Computed values

Formula & Symmetry & System & Theory & Remark & ΔE$_f$ [eV] \\
\hline
Ga3 O7 P1 & R3m & neutral vacant Ga site (Va$_{\mathrm{Ga}}$), 33-atom supercell, elemental reference states & PBE+D3(BJ) & doubtful: it includes the strain energy of another functional's geometry & 9.62 \\
Al2 Ga2 In1 N5 & Cm & neutral In on the Al site (In$_{\mathrm{Al}}$) (site 2 of 2), 30-atom supercell, elemental reference states & WC & doubtful: it includes the strain energy of another functional's geometry & 3.01 \\
ordered Sn$_{0.5}$Ge$_{0.5}$O$_2$ & Cmmm & neutral O interstitial (O$_{\mathrm{i}}$), 24-atom supercell, elemental reference states & MACE-MPA-0 (machine-learned potential) & - & 2.14 \\
ordered AlSe$_{0.75}$S$_{0.25}$ & P3m1 & neutral Se on the S site (Se$_{\mathrm{S}}$), 32-atom supercell, elemental reference states & PBE+D3(BJ) & - & 0.47 \\
Ca1 H8 Mg3 & Immm & neutral vacant Mg site (Va$_{\mathrm{Mg}}$) (site 2 of 2), 24-atom supercell, elemental reference states & PBEsol & - & 3.08 \\
Ti4Nb3Al9 & P4/mmm & neutral Nb vacancy (site 2 of 2), 32-atom cell, from the pure elements & LAK & doubtful: it includes the strain energy of another functional's geometry & 1.94 \\
Pb2Si3C5 & C2 & neutral C vacancy (site 3 of 3), 30-atom cell, from the pure elements & AM05 & doubtful: it includes the strain energy of another functional's geometry & 1.00 \\
rock-salt MgS & Fm-3m & neutral Mg vacancy, 32-atom cell, Mg-rich & optB88-vdW & doubtful: it includes the strain energy of another functional's geometry & 5.47 \\
ScSi2NbTe8 & Cm & neutral Si vacancy (next to 1 Nb and 3 Te), 36-atom cell, from the pure elements & PET-OMat-S (machine-learned potential) & - & 1.47 \\
Mg2Zn3S5 & Cm & neutral Zn-on-Mg antisite (site 1 of 2), 30-atom cell, from the pure elements & MACE-MPA-0 (machine-learned potential) & - & 1.17 \\
Bi2O2Se & I4/mmm & neutral Se vacancy, 25-atom cell, from the pure elements & PET-OMat-S (machine-learned potential) & - & 2.26 \\
Hf1 Pt1 Si1 & F$\bar{4}$3m & neutral vacant Pt site (Va$_{\mathrm{Pt}}$), 24-atom supercell, elemental reference states & PBE & - & 3.06 \\
δ-molybdenum mononitride & P6$_3$mc & neutral vacant Mo site (Va$_{\mathrm{Mo}}$) (site 2 of 2), supercell of 32 atoms, under nitrogen-rich conditions & PBEsol & - & 0.13 \\
spinel CdIn2O4 & Fd-3m & neutral H interstitial, 28-atom cell, from the pure elements & PBE+D3(BJ) & doubtful: it includes the strain energy of another functional's geometry & 0.39 \\
Ag2 Al1 Ga1 Te4 & I$\bar{4}$ & neutral Al interstitial (Al$_{\mathrm{i}}$), 32-atom supercell, elemental reference states & LDA & doubtful: it includes the strain energy of another functional's geometry & 1.49 \\
ordered Zr$_{0.5}$Ti$_{0.5}$N & R$\bar{3}$m & neutral vacant N site (Va$_{\mathrm{N}}$), 28-atom supercell, elemental reference states & PET-OMat-S (machine-learned potential) & - & 2.89 \\
As1 Hg1 K1 & P6$_3$/mmc & neutral H interstitial defect (H$_{\mathrm{i}}$), 24-atom supercell, elemental reference states & r2SCAN & - & 0.78 \\
WMoO6 & P4mm & neutral O vacancy (next to 1 Mo), under -1.6% of biaxial strain in the (001) plane, 32-atom cell, from the pure elements & PBE & doubtful: it includes the strain energy of another functional's geometry & 2.57 \\
Cu2 Ga1 In1 O4 & Pmma & neutral vacant O site (Va$_{\mathrm{O}}$) (next to 1 Cu, 2 Ga and 1 In), 32-atom supercell, elemental reference states & LDA & doubtful: it includes the strain energy of another functional's geometry & 4.02 \\
hcp Mg & P63/mmc & neutral H interstitial, 36-atom cell, from the pure elements & PET-MAD-S 1.6 (machine-learned potential) & - & 0.08 \\
La1 Ni2 P2 & I4/mmm & neutral vacant La site (Va$_{\mathrm{La}}$), 25-atom supercell, elemental reference states & MACE-MPA-0 (machine-learned potential) & - & 3.99 \\
Pt1 Si1 V1 & F$\bar{4}$3m & neutral vacant vanadium site (Va$_{\mathrm{V}}$), 24-atom supercell, elemental reference states & PBEsol & - & 0.14 \\
S1 Se1 Sn1 & P3m1 & neutral F interstitial defect (F$_{\mathrm{i}}$), 24-atom supercell, elemental reference states & PBE+D3(BJ) & - & -1.44 \\
ordered W$_{0.5}$Mo$_{0.5}$Se$_2$ & P$\bar{6}$m2 & neutral W on the Se site (W$_{\mathrm{Se}}$) (next to 3 Mo), 24-atom supercell, elemental reference states & PBEsol & doubtful: it includes the strain energy of another functional's geometry & 5.98 \\